Computed values

r²SCAN run on WRu2 [C2/m] finished: Re ε_r at 633 nm wavelength = 0.77, imaginary relative permittivity (2nk) at 633 nm = 44
r²SCAN run on Mn3Ir [P4/mmm] finished: Re ε_r at 633 nm wavelength = 4.3, imaginary relative permittivity (2nk) at 633 nm = 33
r²SCAN run on CrTi₂ [I4/mmm, tetragonal] finished: Re ε_r at 633 nm wavelength = 3.9, imaginary relative permittivity (2nk) at 633 nm = 24
r²SCAN run on ZnAg₅Mg₂ [Pbam, orthorhombic] finished: Re ε_r at 633 nm wavelength = -13, imaginary relative permittivity (2nk) at 633 nm = 7.9
r²SCAN run on Bi₄Rh₅Sr₂ [Fmmm, orthorhombic] finished: Re ε_r at 633 nm wavelength = 0.53, imaginary relative permittivity (2nk) at 633 nm = 15
r²SCAN run on CrIr₂Ge [I4/mmm, tetragonal] finished: Re ε_r at 633 nm wavelength = 18, imaginary relative permittivity (2nk) at 633 nm = 34
r²SCAN run on AgPtMgBa [R3m, rhombohedral] finished: Re ε_r at 633 nm wavelength = -6.6, imaginary relative permittivity (2nk) at 633 nm = 12
r²SCAN run on AlZnRh₄Fe₂ [P4/mmm, tetragonal] finished: Re ε_r at 633 nm wavelength = 9.5, imaginary relative permittivity (2nk) at 633 nm = 31
r²SCAN run on Ba2Ag4Sn3Sb [P-4m2] finished: Re ε_r at 633 nm wavelength = -3.3, imaginary relative permittivity (2nk) at 633 nm = 8.7
r²SCAN run on La5In4Ge [P4/mmm] finished: Re ε_r at 633 nm wavelength = -3.1, imaginary relative permittivity (2nk) at 633 nm = 23
r²SCAN run on BiYCeO₂ [I4mm, tetragonal] finished: Re ε_r at 633 nm wavelength = 3.2, imaginary relative permittivity (2nk) at 633 nm = 2.8
r²SCAN run on RhTi [Cmcm, orthorhombic] finished: Re ε_r at 633 nm wavelength = 4.3, imaginary relative permittivity (2nk) at 633 nm = 24
r²SCAN run on NiY₃B₇ [Cmcm, orthorhombic] finished: Re ε_r at 633 nm wavelength = 6.9, imaginary relative permittivity (2nk) at 633 nm = 13
r²SCAN run on PrPdP [P63/mmc] finished: Re ε_r at 633 nm wavelength = 3.9, imaginary relative permittivity (2nk) at 633 nm = 17
r²SCAN run on Zn₂Ag₅ [C2/c, monoclinic] finished: Re ε_r at 633 nm wavelength = -23, imaginary relative permittivity (2nk) at 633 nm = 5.7
r²SCAN run on Ta₅Si₃B [P6₃/mcm, hexagonal] finished: Re ε_r at 633 nm wavelength = 0.50, imaginary relative permittivity (2nk) at 633 nm = 23
r²SCAN run on Sr2Rh4AuSn3 [P-4m2] finished: Re ε_r at 633 nm wavelength = -4.9, imaginary relative permittivity (2nk) at 633 nm = 16
r²SCAN run on Al₂Au₈Ca [C2/m, monoclinic] finished: Re ε_r at 633 nm wavelength = -14, imaginary relative permittivity (2nk) at 633 nm = 21
r²SCAN run on AlAgLi₂ [F4̄3m, cubic] finished: Re ε_r at 633 nm wavelength = -14, imaginary relative permittivity (2nk) at 633 nm = 2.2
r²SCAN run on Cu5Ag4 [I4/mmm] finished: Re ε_r at 633 nm wavelength = -14, imaginary relative permittivity (2nk) at 633 nm = 5.5
r²SCAN run on Ag12GaAl3 [P4/mmm] finished: Re ε_r at 633 nm wavelength = -18, imaginary relative permittivity (2nk) at 633 nm = 10
r²SCAN run on Sr2Au5Ga4 [Fmmm] finished: Re ε_r at 633 nm wavelength = -11, imaginary relative permittivity (2nk) at 633 nm = 13
r²SCAN run on W₃VTa [Cmcm, orthorhombic] finished: Re ε_r at 633 nm wavelength = -1.9, imaginary relative permittivity (2nk) at 633 nm = 25
r²SCAN run on Ti2MnFe [P4/mmm] finished: Re ε_r at 633 nm wavelength = 9.9, imaginary relative permittivity (2nk) at 633 nm = 23
r²SCAN run on Al₁₆Pt₇Ti₆ [Fm3̄m, cubic] finished: Re ε_r at 633 nm wavelength = 7.7, imaginary relative permittivity (2nk) at 633 nm = 27
r²SCAN run on Pt4Au5 [I4/mmm] finished: Re ε_r at 633 nm wavelength = -11, imaginary relative permittivity (2nk) at 633 nm = 19
r²SCAN run on YSc2Pt3 [P4/mmm] finished: Re ε_r at 633 nm wavelength = -6.0, imaginary relative permittivity (2nk) at 633 nm = 9.7
r²SCAN run on InCu₃ [Pmmn, orthorhombic] finished: Re ε_r at 633 nm wavelength = -12, imaginary relative permittivity (2nk) at 633 nm = 3.4
r²SCAN run on IrHf₃N [Cmcm, orthorhombic] finished: Re ε_r at 633 nm wavelength = 0.30, imaginary relative permittivity (2nk) at 633 nm = 18
r²SCAN run on GaZnLa₂ [P4/mmm, tetragonal] finished: Re ε_r at 633 nm wavelength = -2.7, imaginary relative permittivity (2nk) at 633 nm = 22
r²SCAN run on Y₅S₆ [C2/m, monoclinic] finished: Re ε_r at 633 nm wavelength = -1.6, imaginary relative permittivity (2nk) at 633 nm = 1.4
r²SCAN run on Cr₃Nb₂B₄ [P2₁/c, monoclinic] finished: Re ε_r at 633 nm wavelength = 1.9, imaginary relative permittivity (2nk) at 633 nm = 20